| formula | symmetry | case | functional | remark | result |
|---|---|---|---|---|---|
| InGaS3 | P61 | Nb substituting for In, 1 in 6 | HSE | - | energy of substitution -0.15 eV |
| LaYGa2 | #123 | neutral Y-on-Ga antisite defect (YGa), 32-atom cell, μi = μi(pure element) | HSE | doubtful: it includes the strain energy of another functional's geometry | formation energy E_f 1.94 eV |
| Ti2NbMo5 | #139 | - | r²SCAN | - | volumetric mass density 8.727 g/cc; average nearest-neighbor distance 2.744 Å; a-axis lattice constant 6.333 Å; c lattice constant 6.342 Å; average nearest-neighbor distance around Ti (CN = 8) 2.744 Å; average nearest-neighbor distance around Nb (CN = 8) 2.744 Å |
| Zr4InN3 | #194 | - | BEEF-vdW | - | mean density of states in a window of roughly ±0.4 eV centred on EF 0.291 states/eV per atom |
| IrCoCuSi | F-43m | Au substituting for Cu, 1 in 8 | rMS-RPBEl | doubtful: it includes the strain energy of another functional's geometry | energy of substitution 1.88 eV |
| Ga5AlP4As2(010) surface | #8 | slab thickness = 11.7 Å | GGA-PBEsol | - | valence band maximum below the vacuum level 5.25 eV |
| YTi2Co2 | I4/mmm | (100) surface, 8.2 Å film | BEEF-vdW | - | mean density of states in a window of roughly ±0.2 eV centred on EF 1.241 states/eV per atom |
| TiAu2 | #139 | W dopant on a Ti site (WTi), substituted fraction x = 1/9 | r2SCAN+D3(BJ) | - | energy of substitution 3.22 eV |
| FeIn2Se4 | I-42m | (101) surface, 10.3 Å film | r²SCAN | - | magnetization M 0.57 μB/atom |
| Cs2MgI4(100) surface | #139 | slab thickness = 5.8 Å | HSE03 | - | calculated E_gap 3.70 eV |
| YGa3 | #221 | neutral Y interstitial (Y_i), 32-atom simulation cell, Y-rich chemical potentials | AM05 | doubtful: it includes the strain energy of another functional's geometry | formation energy E_f -0.31 eV |
| Ba2Ag6In | P-3m1 | - | GGA-PBEsol | - | incompressibility 55 GPa |
| yttrium monocarbide (YC) | #12 | (010) slab, slab thickness = 3.5 Å | HSE | doubtful: it includes the strain energy of another functional's geometry | surface energy γ 1.29 J/m^2 |
| PbVAsO6 | #149 | neutral interstitial Li (Li_i), 27-atom supercell | GGA-PBEsol | doubtful: the moment doesn't fit the electron count, so bands are partly filled on this k-mesh | net spin magnetic moment per cell 0.778 Bohr magnetons; largest single-site spin moment (m_max) 0.207 Bohr magnetons |
| H2V2O5(100) surface | #12 | slab thickness = 6.0 Å | GGA-PBEsol | - | surface energy γ 0.47 J/m^2 |
| PtAuAgZn(110) surface | #99 | slab thickness = 4.1 Å | HSE | - | calculated E_gap 0.00 eV |
| LaZrAs | P4/nmm | - | GGA-PBEsol | - | mean density of states in a window of roughly ±0.4 eV centred on EF 0.875 states/eV per atom |
| PtNiSb4 | #10 | - | BLYP | - | mean density of states in a window of roughly ±0.4 eV centred on EF 0.367 states/eV per atom |
| ordered RuGe0.5Si0.5(110) surface | #225 | slab thickness = 4.2 Å | HSE | - | E_vac − EF 4.72 eV |
| LaCo4B4(001) surface | #86 | slab thickness = 3.8 Å | r²SCAN | - | calculated E_gap 0.00 eV |
| ordered Cd0.25Hg0.75Se0.5Te0.5 | #160 | - | MACE-MPA-0 (machine-learned potential) | - | lowest ω_opt(Γ) (< 0 if imaginary) 21.11 cm⁻¹ |
| BaSn2Te3 | #12 | - | r²SCAN | - | calculated E_gap 0.97 eV |
| RuNiCuAl2(100) surface | #107 | slab thickness = 5.9 Å | GGA-PBEsol | - | E_vac − EF 4.21 eV |
| D019 Ti3In | P63/mmc | Cu substituting for In, 25% Cu | WC | - | mean density of states in a window of roughly ±0.4 eV centred on EF 1.403 states/eV per atom |